Simulation summary

- y-yttrium disilicate: DFT (PBE) d_min(Y–any atom) 2.216 angstrom
- monoclinic lanthanum yttrium oxide (space group Cm, No. 8): DFT (r2SCAN) d_min(Y–any atom) 2.228 angstrom
- B-type yttrium oxide: DFT (PBEsol) d_min(Y–any atom) 2.174 angstrom